the gas-phase reaction W(NtBu)2F2 → W(NtBu)2F + F was studied in ωB97M(2)//PBE0-D3(BJ), where its bond dissociation enthalpy at 298 K equals 565.7 kJ/mol. the gas-phase reaction TaF5(py) → TaF5 + pyridine (py: pyridine) was studied in ωB97M(2)//PBE0-D3(BJ) (remark: not checked against measurements), where its bond dissociation enthalpy at 298 K equals 145.1 kJ/mol. Within PBE0-D3(BJ), the gas-phase reaction PtMe2(PMe3)2 → PtMe(PMe3)2 + Me (remark: not checked against measurements) is found to have a bond dissociation enthalpy at 298 K of 274.9 kJ/mol and a reaction entropy at 298 K and 1 bar of 192 J/(mol K). the gas-phase reaction InH3(CO) → InH3 + CO was studied in ωB97M-V//PBE0-D3(BJ) (remark: this method missed its lab check), where its bond dissociation enthalpy at 298 K equals 21.7 kJ/mol, its Gibbs energy of reaction at 298 K and 1 bar equals -11 kJ/mol, its Gibbs energy of reaction at 500 K and 1 bar equals -33 kJ/mol and its Gibbs energy of reaction at 700 K and 1 bar equals -55 kJ/mol. the gas-phase reaction SiF(OH)3 → Si(OH)3 + F was studied in PBE0-D3(BJ), where its bond dissociation enthalpy at 298 K equals 657.1 kJ/mol and its reaction entropy at 298 K and 1 bar equals 141 J/(mol K). the gas-phase reaction V(SiMe3)Cl3 → VCl3 + SiMe3 was studied in r2SCAN-D4//PBE0-D3(BJ) (remark: not checked against measurements), where its bond dissociation enthalpy at 298 K equals 168.9 kJ/mol. the gas-phase reaction TiEt → Ti + Et was studied in ωB97M(2)//PBE0-D3(BJ) (remark: a ground state's spin is unsure), where its bond dissociation enthalpy at 298 K equals 178.8 kJ/mol. Within CCSD(T)//PBE0-D3(BJ), the gas-phase reaction HfF3(OH) → HfF3 + OH (remark: not checked against measurements) is found to have a bond dissociation enthalpy at 298 K of 563.0 kJ/mol. Within ωB97M(2)//PBE0-D3(BJ), the gas-phase reaction Ru(C6H6)(dmbd) → Ru(dmbd) + C6H6 (dmbd: 2,3-dimethylbutadiene) (remark: not checked against measurements; far from the other functionals) is found to have a bond dissociation enthalpy at 298 K of 352.4 kJ/mol. Within ωB97M(2)//PBE0-D3(BJ), the gas-phase reaction SrF2 → SrF + F (remark: not checked against measurements) is found to have a bond dissociation enthalpy at 298 K of 558.4 kJ/mol. the gas-phase reaction AsH2(NEtMe) → AsH2 + NEtMe was studied in ωB97M-V//PBE0-D3(BJ) in PySCF (remark: not checked against measurements), where its bond dissociation enthalpy at 298 K equals 224.2 kJ/mol. the gas-phase reaction ZnMe(SiH3) → ZnMe + SiH3 was studied in r2SCAN-D4//PBE0-D3(BJ), where its bond dissociation enthalpy at 298 K equals 273.7 kJ/mol.